Calculated properties

Mo1 Ta3 W1 [C2/m], (110) slab, 8.6 Å film by PBEsol => work function φ 4.35 eV